First-principles data

r2SCAN meta-GGA run on C2 Nb3 in Fddd finished: density = 7.66 g/cc, signed distance to the hull of all other phases (positive above) = 19 meV per atom, cohesive energy Ec = 7.52 eV atom⁻¹, density of states at the Fermi energy = 0.54 per eV per atom
r²SCAN+rVV10 run on Pb1 S2 Sn1 in Pmc21 finished: density = 6.42 g/cc, signed distance to the hull of all other phases (positive above) = -2 meV per atom, cohesive energy Ec = 3.78 eV atom⁻¹; vs expt.: Pb1 S2 Sn1 (teallite, Pnma): density 6.57 g/cm³ (calculated from X-ray cell)
r2SCAN meta-GGA run on Pa3 Si1 in Pm-3m finished: density = 13.67 g/cc, signed distance to the hull of all other phases (positive above) = 7 meV per atom, cohesive energy Ec = 6.27 eV atom⁻¹, density of states at the Fermi energy = 1.86 per eV per atom
r2SCAN meta-GGA run on Na1 P2 in C2/m finished: density = 2.21 g/cc, signed distance to the hull of all other phases (positive above) = 15 meV per atom, cohesive energy Ec = 3.02 eV atom⁻¹
r2SCAN meta-GGA run on NiAs-type BaO in P63/mmc finished: density = 6.20 g/cc, signed distance to the hull of all other phases (positive above) = 15 meV per atom, cohesive energy Ec = 5.18 eV atom⁻¹; vs expt.: BaO (Fm-3m): cohesive energy 235 kcal/mol (six-coordinate structure); BaO (rock salt, Fm-3m): density 5.992 g/cm³ (298 K, X-ray density)
r2SCAN meta-GGA run on B2 Pd13 in P-1 finished: density = 11.01 g/cc, signed distance to the hull of all other phases (positive above) = 17 meV per atom, cohesive energy Ec = 4.54 eV atom⁻¹, density of states at the Fermi energy = 0.72 per eV per atom
r2SCAN meta-GGA run on NbMn2Ni9 in P4/mmm finished: density = 8.78 g/cc, signed distance to the hull of all other phases (positive above) = 15 meV per atom, cohesive energy Ec = 4.78 eV atom⁻¹, density of states at the Fermi energy = 0.52 per eV per atom
r2SCAN meta-GGA run on O3 Y1 Zr1 in C2 finished: density = 5.48 g/cc, signed distance to the hull of all other phases (positive above) = 87 meV per atom, cohesive energy Ec = 7.24 eV atom⁻¹
r2SCAN meta-GGA run on Er5Ni3Al3Ge4 in Pmmn finished: density = 8.53 g/cc, signed distance to the hull of all other phases (positive above) = 13 meV per atom, density of states at the Fermi energy = 0.21 per eV per atom
r2SCAN meta-GGA run on Co1 Ga1 Ti1 in P-62m finished: density = 7.27 g/cc, signed distance to the hull of all other phases (positive above) = 47 meV per atom, cohesive energy Ec = 4.55 eV atom⁻¹, density of states at the Fermi energy = 0.51 per eV per atom
optB86b-vdW run on lead diselenide (PbSe2) in P63mc finished: density = 7.59 g/cc, signed distance to the hull of all other phases (positive above) = 283 meV per atom, density of states at the Fermi energy = 0.59 per eV per atom
r²SCAN+U run on O12 V1 W4 in Fmm2 finished: density = 7.79 g/cc, signed distance to the hull of all other phases (positive above) = 97 meV per atom, density of states at the Fermi energy = 0.08 per eV per atom
r²SCAN+rVV10 run on Ge1 Sc2 Se4 in C2/m finished: density = 4.71 g/cc, signed distance to the hull of all other phases (positive above) = 74 meV per atom, cohesive energy Ec = 4.73 eV atom⁻¹
r2SCAN meta-GGA run on As1 Ge2 P3 Zn2 in C2 finished: density = 4.49 g/cc, signed distance to the hull of all other phases (positive above) = 4 meV per atom, cohesive energy Ec = 3.24 eV atom⁻¹
r2SCAN meta-GGA run on Gd2 O1 Se2 in Pnma finished: density = 7.14 g/cc, signed distance to the hull of all other phases (positive above) = 0 meV per atom, cohesive energy Ec = 5.93 eV atom⁻¹
r²SCAN+rVV10 run on Hf3O3N2 in Cmcm finished: density = 9.16 g/cc, signed distance to the hull of all other phases (positive above) = 28 meV per atom, cohesive energy Ec = 7.78 eV atom⁻¹